formula, symmetry, system, theory, remark, highest zone-center phonon [cm-1]
intermetallic PtRuCu2Al6, "P3m1, #156", -, MACE-MPA-0 (machine-learned potential), without LO-TO splitting, 362
intermetallic Pt3Cu5, "I-4m2, #119", -, PET-OMat-S (machine-learned potential), without LO-TO splitting, 223
Ba1 Bi1 Cu1 Se1 Te2, "Cmc2_1, #36", -, PET-OMat-S (machine-learned potential), without LO-TO splitting, 151
Ta8Ge (tantalum germanide), "I4/mmm, #139", -, PET-OMat-S (machine-learned potential), without LO-TO splitting, 186
intermetallic Fe2CoNi, "P4/mmm, #123", -, MACE-MPA-0 (machine-learned potential), without LO-TO splitting, 248
BaAg2GaSe4, I-42m, -, PET-OMAD-S (machine-learned potential), without LO-TO splitting, 235
intermetallic NbCu3, "I4/mmm, #139", -, MACE-MPA-0 (machine-learned potential), without LO-TO splitting, 212
intermetallic VRuCoGa, "P4mm, #99", -, HSE06, without LO-TO splitting, 333
C5H8F4N2O, C2/c, at 1 GPa, PET-OMat-S+D3(BJ) (machine-learned potential), without LO-TO splitting, 3068
intermetallic Pd7Cu, "Fmmm, #69", -, r2SCAN, without LO-TO splitting, 224
cubic perovskite caesium lead chloride, -, -, r2SCAN, without LO-TO splitting, 128
intermetallic CrPd4Au3, "I4/mmm, #139", -, PET-OMat-S (machine-learned potential), without LO-TO splitting, 190
Hg2 S1 Se1 Sn2 Te2, "R3m, #160", -, PET-OMat-S (machine-learned potential), without LO-TO splitting, 156
Hg4 Se1 Te5 Zn2, "Cm, #8", -, Stillinger-Weber (force field), without LO-TO splitting, 286
intermetallic Ni3Co3Ga2, "Pmmm, #47", -, PBEsol, without LO-TO splitting, 288
intermetallic Au3Ni4In2, "C2/m, #12", -, r2SCAN, without LO-TO splitting, 208